Fe incorporated on the Si sublattice in 3C-silicon carbide (space group F-43m) (3C polytype, charge 0, spin 2, about C3v symmetry, nucleus: Si with 4 C at 1.88 to 1.89 Å, 3.07 Å from the atom with the most spin, mean of 3 alike) was studied in DD-PBE0 on HSE06 geometries (remark: may be spin-contaminated), where its net spin on the atom (in its Voronoi cell) equals 0.012 electrons.

perovskite BaZrO3 with 1 Zn for Zr and 2 Ta for Zr in 8 formula units (lowest arrangement found, stress-free, space group P4/mmm) was studied in r2SCAN+rVV10 (remark: not checked against measurements; its symmetry isn't settled), where its mean bond length of Zr equals 2.092 Å, its shortest bond of Zr equals 2.044 Å, its effective coordination number of Zr equals 6, its largest displacement of Zr from its ideal site equals 0.00 Å and its largest displacement of O from its ideal site equals 0.13 Å.

Within HSE06, a vacancy of Ge next to a vacancy of Ge in diamond-cubic Ge (space group Fd-3m) (in its lowest form at each charge) (remark: the spin is unsure) is found to have a lowest principal value of the elastic dipole (positive if it expands the crystal) (charge 0) of -17.3 eV, a middle principal value of the elastic dipole (positive if it expands the crystal) (charge 0) of -17.3 eV and a highest principal value of the elastic dipole (positive if it expands the crystal) (charge 0) of -1.1 eV.

In<sub>2</sub>O<sub>3</sub> (indium oxide) (space group Ia-3) (bixbyite, tensile strain along [110] with the remaining stresses zero) was studied in RPBE (remark: not checked against measurements; earlier instabilities weren't tested), where its engineering tensile strain at the peak stress equals 13.8 %.

Within optB88-vdW//rev-vdW-DF2, the reaction 4.362 W(s) + N2O(g) → 0.02128 W17O47(s) + 2 W2N(s) (remark: not checked against measurements) is found to have an electronic reaction energy of -5.22 eV, a reaction free energy with each gas at 1 bar (200 °C) of -4.37 eV, a reaction free energy with each gas at 1 bar (300 °C) of -4.19 eV and a reaction free energy with each gas at 1 bar (400 °C) of -4.01 eV.

Li interstitial in a-W<sub>39</sub>Si<sub>23</sub>N<sub>38</sub> (atom relaxed after insertion at the largest voids, unweighted mean over sites) was studied in PBEsol on r2SCAN geometries (remark: not checked against measurements; a learned potential made the glass; the glass settled further at some sites), where its solution energy (against bulk Li) equals -1.37 eV.

N on O's site near the interface of SiO2 on Si(001) (site in the amorphous SiO<sub>2</sub> film, 0.5 Å off interface 2, CN = 2 (Si)) was studied in HSE06 (remark: one site in one model; includes a wider rearrangement of the stack; this method missed its lab check), where its effective correlation energy U (charge 0) equals 0.94 eV.

cleavage of the Si-O bond of Si(CH<sub>3</sub>)<sub>2</sub>-O by H<sub>3</sub>PO<sub>4</sub> in aqueous solution, ring Si(CH<sub>3</sub>)<sub>2</sub>O(SiH<sub>2</sub>O)<sub>2</sub> (cluster model of a low-k organosilicate) (3 extra explicit H2O, [etchant] = 1 M, direct route, no adduct) was studied in ωB97M-V/SMD//B3LYP-D4 (remark: this method missed its lab check), where its Gibbs energy barrier at 25 °C (largest rise from the reactants or any minimum reached first) equals 98.5 kJ/mol, its log10 of the Eyring rate per bond in s⁻¹ (25 °C, 1 mol/L of etchant) equals -4.5 and its log10 of the second-order Eyring rate constant per bond in L mol⁻¹ s⁻¹ (25 °C, dilute limit) equals -4.5.

Within r2SCAN+rVV10//rev-vdW-DF2, the reaction CH3CH2CH2* → CH3CHCH2* + H* on Si-terminated Mo5Si3(110) (remark: the same calculation in rev-vdW-DF2 missed its lab check) is found to have an activation barrier from the adsorbed reactant of 1.17 eV.

Within ωB97M-V/SMD//B3LYP-D4, the transition state in the aqueous oxidation of the Ge-Sn bond of GeH2(OH)-SnH3 (a cluster model of GeSn) by peracetic acid (3 further explicit waters, etchant at 1 mol/L, one-step oxidation; at this point: Ge-O forms, Sn-O forms, Ge-Sn breaks, O-O breaks and H transfer) is found to have a Ge-Sn Wiberg bond order (bond to the leaving group) of 0.75, an intrinsic atomic orbital charge on the central Ge of 0.65 e, an intrinsic atomic orbital charge on the leaving Sn of 0.64 e and a Ge-O Wiberg bond order (forming bond) of 0.37.

Within harmonic transition-state theory on optB88-vdW//rev-vdW-DF2, the reaction CH3C(CH2)N* → CH3CN* + CH2* on Si-terminated CoSi2(111) precovered with 16.1 Si per nm² (1.12 nm² cell) (remark: the same calculation in rev-vdW-DF2 missed its lab check on clean surfaces' barriers) is found to have a log10 of the forward rate constant in s⁻¹ (200 °C) of -6.0, a log10 of the forward rate constant in s⁻¹ (300 °C) of -2.6, a log10 of the forward rate constant in s⁻¹ (400 °C) of -0.2 and a log10 of the backward rate constant in s⁻¹ (300 °C, per site at unit coverages) of 8.9.

the gas-phase protolysis of bis(ethylene)(cyclopentadienyl)rhodium(I) with PH<sub>3</sub> to Rh(C<sub>2</sub>H<sub>4</sub>)<sub>2</sub>(PH<sub>2</sub>) + CpH was studied in transition-state theory with Eckart tunneling on PBE0-D3(BJ)//ωB97X-D3(BJ) (remark: the same calculation in ωB97M-V missed its lab check on rates), where its log10 of the rate constant in cm³ molecule⁻¹ s⁻¹ (100 °C, high-pressure limit) equals -30.3, its log10 of the rate constant in cm³ molecule⁻¹ s⁻¹ (200 °C, high-pressure limit) equals -26.8, its log10 of the rate constant in cm³ molecule⁻¹ s⁻¹ (300 °C, high-pressure limit) equals -24.5 and its log10 of the rate constant in cm³ molecule⁻¹ s⁻¹ (400 °C, high-pressure limit) equals -22.9.

An O atom (bonded to 1 In, 2 Ga and 1 Zn at 1.86 to 2.30 Å) in amorphous In-Ga-Zn-O (In:Ga:Zn = 3:1:1) (non-defective cell, melt-quench realization 7) was studied in r2SCAN with semicore states (remark: such values missed their lab check; a learned potential made the glass; the sign means little, as η is near 1), where its quadrupole coupling C_Q of ¹⁷O equals 3.36 MHz.

one Cl<sub>2</sub> molecule on free-standing monolayer H-phase MoS<sub>2</sub> with a seven-atom vacancy of one Mo and its six S neighbours was studied in r2SCAN+rVV10 (remark: r2SCAN+rVV10 missed its lab check on the few such cases measured; the empty opening is metastable; one such state, which may not be the lowest), where its energy relative to the free gas (dissociated and chemisorbed) equals -6.63 eV.

Within r²SCAN, Mg→Al substitution (Mg in place of Al) at the Σ3 (111)[1-10] symmetric tilt GB in CsCl-structure IrAl (1 solute atom per 0.62 nm²) (remark: not checked against measurements; the fracture surfaces are metastable) is found to have a Rice-Wang change in the work of separation per solute atom (negative if embrittling) (solute at its most stable site on either fracture surface) of 0.22 eV, a change in the work of separation per area (solute at its most stable site on either fracture surface) of 0.06 J/m² and a free-surface segregation energy from a substitutional site in bulk IrAl (negative if bound) (solute at its most stable site on either fracture surface) of 0.13 eV.

Within optB88-vdW//rev-vdW-DF2, the reaction SiH2I2* → SiHI2* + H* on Si-terminated MnP-type RhSi(011) (axes b < a < c) precovered with 4.4 CH2CHCH2 per nm² (1.58 nm² cell) (remark: the same calculation in rev-vdW-DF2 missed its lab check on clean surfaces' barriers; the layer rearranges into a higher form than its reference, and a lower one may exist; the barrier may be too low, as DFT didn't follow the whole path) is found to have a reverse activation barrier from the separately adsorbed products of 1.87 eV.

a normally bonded Si-Si pair near the interface between SiO<sub>2</sub> and the (001) face of Si<sub>0.75</sub>Ge<sub>0.25</sub> constrained to the Si in-plane lattice parameter (1.6 Å into the Si0.75Ge0.25 from interface 1, total charge 0, reaction: Si-Si + H2S → Si-SH + H-Si) was studied in HISS (remark: one path at one site in one model; an end point may not be fully relaxed; more than one step, with one saddle converged; the reactants have a lower arrangement; not checked against measurements), where its forward barrier equals 2.26 eV.

Within HSE06, Al on Si's site next to interstitial H in HfSiO4 (space group I41/amd) (charge -1, spin 1/2, about C1 symmetry, nucleus: Hf with 8 O at 2.11 to 2.27 Å, 4.17 Å from the atom with the most spin) (remark: this charge is never the stable one) is found to have a net spin on the atom (in its Voronoi cell) of 0.006 electrons and a net d spin on the atom (in its PAW sphere) of 0.005 electrons.

A native N interstitial adjacent to Si incorporated on the Al sublattice in wurtzite aluminum nitride (space group P6<sub>3</sub>mc) (charge +1, spin 1/2, about Cs symmetry, nucleus: Al with 4 N at 1.86 to 1.88 Å, 2.9 Å from the atom with the most spin) was studied in r2SCAN on HSE06 geometries, where its quadrupole coupling eQVzz/h of ²⁷Al equals 6.65 MHz and its net spin on the atom (in its Voronoi cell) equals -0.001 electrons.

inward diffusion of P at the Si-terminated tetragonal MoSi2(112) surface (1.2 P atoms/nm², from its most stable site on the surface to that up to 2.15 Å deep) was studied in r2SCAN+rVV10 + harmonic transition-state theory on rescaled rev-vdW-DF2 geometries and vibrations (remark: not checked against measurements; the saddle leads to a state with a displaced host atom), where its log10 of the rate constant in s⁻¹ (200 °C) equals -39.5, its log10 of the rate constant in s⁻¹ (300 °C) equals -30.4 and its log10 of the rate constant in s⁻¹ (400 °C) equals -23.9.

Within r2SCAN + defect scattering theory, Cl at an interstitial site in PtSi (platinum silicide) (space group Pnma) (after kicking one platinum atom out of its site) (remark: not checked against measurements; the crystal distorts easily, so it may depend on the cell; less reliable, as a host atom has left its site; may depend on the cell's size) is found to have a residual resistivity in the dilute limit (averaged over directions) of 67.5 μΩ cm per at.%.

antipolar orthorhombic (Pbca) Hf<sub>0.5</sub>Zr<sub>0.5</sub>O<sub>2</sub> doped with 12.5 cat.% Gd, charge-compensated by oxygen vacancies on 3.12% of the O sites (Hf<sub>14</sub>Zr<sub>14</sub>Gd<sub>4</sub>O<sub>62</sub> SQS supercell, one configuration, matched to the polar phase's (001) plane at +2% biaxial strain, own lowest-energy orientation) was studied in HSE06 on r2SCAN+rVV10 geometries (remark: not checked against measurements; 4f levels left out), where its calculated band gap (counting any defect levels) equals 5.3 eV.

Na at an interstitial site adjacent to Zr incorporated on the Si sublattice in α-quartz silica (space group P3<sub>2</sub>21) (charge 0, spin 1/2, about C1 symmetry, nucleus: Zr with 4 O at 1.97 to 2.06 Å, part of the defect and with the most spin) was studied in HSE06 (remark: hardly checked against measurements for such a metal; this charge is never the stable one; much of the isotropic part may be the PAW potential's error; the isotropic part is numerically unsure by about 3 MHz; the orbital term is left out, and may be large; the isotropic part lacks core polarization), where its principal ⁹¹Zr hyperfine value (smallest in size) equals -143 MHz, its principal ⁹¹Zr hyperfine value (middle in size) equals -176 MHz and its principal ⁹¹Zr hyperfine value (largest in size) equals -190 MHz.

Within ωB97M-V//r2SCAN+rVV10, the ligand transfer F* + AlCl3 → Cl* + AlFCl2, which hands Cl to the added Al atom (originally bonded to 5 F) on α-AlF3(01-12) with one added AlF3 unit (1.92 nm² cell) (remark: r2SCAN+rVV10 missed its lab check on barriers; a higher saddle may lie on the way; a lower path may exist; the barrier may be largely the molecule's release from another site) is found to have an activation barrier (from the adsorbed state) of 1.93 eV, a transition-state energy (relative to the separated reactants) of -0.53 eV and a reverse barrier (from the adsorbed products) of 0.95 eV.

Within r2SCAN+rVV10//rev-vdW-DF2, the elementary step CC(O)CO* + * → CCO* + CO* on Ir(100) (remark: not checked against measurements) is found to have a reaction energy (each species adsorbed separately) of -1.73 eV.

Within PBEsol on rescaled r2SCAN geometries, a freestanding 0.69-nm-thick (111)-oriented thin film of AuAl<sub>2</sub> (purple plague) (space group Fm-3m) (slab of 6 atomic planes cleaved to leave Al 0.87 Å above the underlying Au plane on each face, conduction along [1-21] at 300 K) (remark: not checked against measurements) is found to have a ballistic conductance per width (Fermi level shifted by -0.2 eV) of 7.03 G₀/nm, a ballistic conductance per width (Fermi level shifted by -0.1 eV) of 6.26 G₀/nm, a ballistic conductance per width (Fermi level shifted by +0.1 eV) of 7.78 G₀/nm and a ballistic conductance per width (Fermi level shifted by +0.2 eV) of 6.84 G₀/nm.

An O atom (bonded to 1 In, 1 Ga and 1 Zn; 3.46 Å from the defect) at an O vacancy (charge 0; the missing O was bonded to 2 Ga; nearest metals Ga at 1.7 Å, Ga at 1.7 Å, Zn at 2.7 Å, Ga at 2.9 Å and Zn at 3.1 Å) in amorphous In-Ga-Zn-O (In:Ga:Zn = 1:4:1) was studied in r²SCAN (remark: not checked against measurements; a learned potential made the glass; with the core hole its sign may differ), where its initial-state O 1s binding-energy shift (relative to its element's mean in the defect-free film) equals -0.32 eV and its initial-state O 1s binding-energy shift (relative to the same atom without the defect) equals 0.12 eV.

Within HSE06 on r2SCAN+rVV10 geometries, beryllium-doped Hf<sub>0.5</sub>Zr<sub>0.5</sub>O<sub>2</sub> in the polar Pca2_1 phase, Be on 3.12% of cation sites with compensating V_O on 1.56% of O sites ((111)-oriented film at 0% biaxial strain, single Zr<sub>16</sub>Hf<sub>15</sub>BeO<sub>63</sub> special quasirandom structure) (remark: not checked against measurements) is found to have a calculated band gap (counting any defect levels) of 5.4 eV.

Within B3LYP-D4/C-PCM, the aqueous cleavage of the Si-C bond of SiH-CH2 at a corner of the cage Si4(CH2)6, whose other corners bear H (a cluster model of SiC) by HF (3 extra explicit H2O, [etchant] = 1 M, direct route, no adduct) (remark: this method missed its lab check) is found to have a Gibbs energy rise at 25 °C (between the two points that set ωB97M-V's barrier) of 178.2 kJ/mol.

Within r2SCAN on r2SCAN+rVV10 geometries, a surface O atom (bonded to H and Zn, and to Al of the adsorbate; accepting an H bond from O; 0.1 Å above the adsorbate-free surface's top heavy atom) beside the adsorbed product of the step O-H* + AlMe3 → O-AlMe2* + CH4 on hydroxylated hexagonal (wurtzite) ZnO(10-10) with terminal OH at 3.0, bridging OH at 3.0 and H<sub>2</sub>O at 3.0 per nm² (adsorbate coverage of 0.75 per nm²) (remark: the product may have lower forms) is found to have a Bader charge of O (ground state) of -1.39 e and a Bader charge of O (with the core hole, counting its charge) of -0.90 e.

gaseous In(O2CH)3 (name: tris(formato)indium) was studied in binary-encounter-Bethe (BEB) theory on G0W0 levels//ωB97X-D3(BJ) (remark: this method missed its lab check), where its peak total electron-impact ionization cross section equals 18.6 Å².

Within r2SCAN+rVV10, the etch step (*Si)(*SiF)2SiF + NH3(g) → (*Si)(*SiF)2Si(NH2) + HF(g) (NH3 replacing F) on F-terminated Si(110) (one F per surface Si atom) (in-plane cell area of 1.25 nm²) is found to have a change in the cell's outward dipole (after the step, with any gaseous product gone, from the surface before the step) of 0.21 e Å.